- EuCdSn (P63mc): r2SCAN electronic DOS at the Fermi energy 0.14 per eV per atom
- cubic ErMnNi<sub>4</sub> (F-43m): r2SCAN electronic DOS at the Fermi energy 0.82 per eV per atom
- tetragonal Pd<sub>6</sub>ZnAl (P4/mmm): r2SCAN electronic DOS at the Fermi energy 0.88 per eV per atom
- tetragonal Y<sub>5</sub>Au<sub>2</sub>Bi (I4/mcm): r2SCAN electronic DOS at the Fermi energy 0.87 per eV per atom
- tetragonal Zr<sub>2</sub>AgAl (I4/mmm): r2SCAN electronic DOS at the Fermi energy 0.78 per eV per atom
- tetragonal Ca<sub>2</sub>Au<sub>3</sub>ZnGe<sub>4</sub> (P-4m2): r2SCAN electronic DOS at the Fermi energy 0.31 per eV per atom
- ScZn4Ga2 (Cmmm): r2SCAN electronic DOS at the Fermi energy 0.29 per eV per atom
- monoclinic FePd<sub>6</sub> (C2/m): r2SCAN electronic DOS at the Fermi energy 0.74 per eV per atom
- monoclinic La<sub>8</sub>CoIrPt<sub>2</sub> (P2/m): r2SCAN electronic DOS at the Fermi energy 0.70 per eV per atom
- Sc4ZrPt5 (P4/mmm): r2SCAN electronic DOS at the Fermi energy 0.68 per eV per atom
- rhombohedral Ti<sub>3</sub>CoBe<sub>8</sub> (R3m): r2SCAN electronic DOS at the Fermi energy 0.063 per eV per atom
- rhombohedral Mn<sub>4</sub>Co<sub>8</sub>GaSi<sub>3</sub> (R-3m): r2SCAN electronic DOS at the Fermi energy 0.36 per eV per atom
- orthorhombic Ti<sub>2</sub>AuZn<sub>3</sub> (Fmmm): r2SCAN electronic DOS at the Fermi energy 0.44 per eV per atom
- tetragonal VSn<sub>2</sub> (I4/mcm): r2SCAN electronic DOS at the Fermi energy 0.32 per eV per atom
- monoclinic Sr<sub>3</sub>Mg<sub>2</sub>Au<sub>4</sub> (C2/m): r2SCAN electronic DOS at the Fermi energy 0.50 per eV per atom
- Ag3IrCl8 (C222, orthorhombic): r2SCAN+rVV10 electronic DOS at the Fermi energy 0.32 per eV per atom